{"formula": "V3W5", "sg": "#229", "case": "-1.2% uniaxial strain along [111]", "xc": "DFT-PBEsol", "N(E) within ~0.2 eV of E_F [states/eV per atom]": 0.546, "uniaxial stress σ (positive in tension) [GPa]": -3.774}
{"formula": "O6Sc2Sr3", "sg": "#139", "xc": "GW (G0W0@r²SCAN)", "theoretical band gap [eV]": 4.07}
{"formula": "O3ScV", "sg": "#194", "xc": "DFT (LDA)", "magnetization M [μ_B/atom]": 0.40}
{"formula": "U2CoS5", "sg": "C2/c", "case": "+4.5% biaxial strain in the (001) plane, other dimensions held", "xc": "DFT-r2SCAN", "magnetization M [μ_B/atom]": 0.62}
{"formula": "TiIn2AlO6", "sg": "R3", "case": "+1% biaxial strain in the (0001) plane", "xc": "r²SCAN-L", "N(E) within ~0.2 eV of E_F [states/eV per atom]": 0.440, "degree of spin polarisation around E_F [%]": 92.81, "maximum site-projected spin moment [Bohr magnetons]": 0.741}
{"formula": "CoNi7Pd3Pt", "sg": "#25", "xc": "optB86b-vdW", "N(E) within ~0.4 eV of E_F [states/eV per atom]": 1.458, "degree of spin polarisation around E_F [%]": -62.82, "maximum site-projected spin moment [Bohr magnetons]": 1.877}
{"formula": "FeNi2Ti", "sg": "#139", "xc": "PBEsol+DMFT", "largest lasting magnetic moment of any d shell in the paramagnetic regime [Bohr magnetons]": 1.599, "max. d-shell μ_inst [Bohr magnetons]": 2.209, "ratio of the quasiparticle effective mass to the band mass": 2.942}
{"formula": "Rh3VZr2", "sg": "#71", "xc": "BEEF-vdW", "N(E) within ~0.2 eV of E_F [states/eV per atom]": 1.002}
{"formula": "Ba3Al2O6", "sg": "I4/mmm", "xc": "DFT-r2SCAN", "lattice constant a [Å]": 3.862, "unit cell dimension c [Å]": 21.78, "ρ [g/cc]": 5.743, "average distance from each atom to its closest neighbor [Å]": 2.112}
{"formula": "Ag2Se3Si", "sg": "#9", "case": "at 3 GPa", "xc": "PET-MAD-S 1.6 (machine-learned potential)", "mean atomic volume [Å³ per atom]": 22.2}
{"formula": "ordered Sn0.5Ge0.5Se0.5Te0.5", "sg": "#160", "case": "-2% biaxial strain in the (10-10) plane", "xc": "DFT-r2SCAN", "mean atomic volume [Å³ per atom]": 27.4}
{"formula": "L12 GeMn3", "sg": "#221", "case": "+0.8% biaxial strain in the (111) plane", "xc": "LAK", "magnetization M [μ_B/atom]": 2.47, "lab value": "unstrained GeMn3 (D0_22, I4/mmm): saturation moment per atom 0.23 μB (298 K, composition Mn3.4Ge)"}
{"formula": "CaO6PPd", "sg": "#149", "xc": "DFT-r2SCAN", "modulus of rigidity (Hill average) [GPa]": 64.53, "Young's modulus (Voigt–Reuss–Hill average) [GPa]": 166.2, "elastic stiffness c11 [GPa]": 298.6, "elastic stiffness c12 [GPa]": 131.3, "elastic stiffness c13 [GPa]": 70.99, "elastic stiffness c33 [GPa]": 141.4}
{"formula": "B20 chromium monosilicide", "case": "-4.5% uniaxial strain along [110], other dimensions held", "xc": "BEEF-vdW", "N(E) within ~0.2 eV of E_F [states/eV per atom]": 1.048, "strain energy E_s [meV atom⁻¹]": 32.31, "uniaxial stress σ (positive in tension) [GPa]": -19.64}
{"formula": "BiFeTe", "sg": "#14", "xc": "AM05", "remark": "doubtful: it includes the strain energy of another functional's geometry", "formation enthalpy [eV atom⁻¹]": -0.07}
{"formula": "FeMo", "sg": "#221", "xc": "DFT-PBEsol", "ρ [g/cc]": 9.639, "average distance from each atom to its closest neighbor [Å]": 2.571, "lattice constant a [Å]": 2.968, "mean Fe-site bond distance (CN = 8) [Å]": 2.571, "lab value": "FeMo (P42/mnm): density 9 g/cm³"}
{"formula": "Ga2S2Te", "sg": "#109", "case": "+0.5% uniaxial strain along [100]", "xc": "SevenNet-l3i5 (machine-learned potential)", "mean atomic volume [Å³ per atom]": 27.2}
{"formula": "SiCl4", "sg": "I-43m", "case": "at 1 GPa", "xc": "PBEsol+D3(BJ)", "harmonic mean of the directional hole effective masses [m₀]": 1.904}
{"formula": "CrNi3", "sg": "#47", "case": "+0.5% biaxial strain in the (001) plane", "xc": "MEAM (force field)", "mean atomic volume [Å³ per atom]": 11.2}
{"formula": "Ge6H14O5", "sg": "#5", "case": "at 3 GPa", "xc": "r²SCAN+D3(BJ)", "electron effective mass m* [m₀]": 0.79}
{"formula": "silver (Ag)", "case": "-1.5% biaxial strain in the (110) plane", "xc": "DFT-r2SCAN", "N(E) within ~0.2 eV of E_F [states/eV per atom]": 0.254, "average electron speed at the Fermi level [10⁵ m/s]": 14.81, "average in-plane stress (tensile positive) [GPa]": -2.547}
{"formula": "beta-germanium telluride", "xc": "WC", "theoretical minimum direct band gap [eV]": 0.228}
{"formula": "ordered In0.5Ga0.5P0.25Sb0.75", "sg": "#156", "case": "-2.4% biaxial strain in the (0001) plane, other dimensions held", "xc": "DFT-PBEsol", "strain energy E_s [meV atom⁻¹]": 12.97, "average in-plane stress (tensile positive) [GPa]": -2.977}
{"formula": "GaHgSbTe", "sg": "#160", "xc": "DFT-r2SCAN", "incompressibility [GPa]": 45}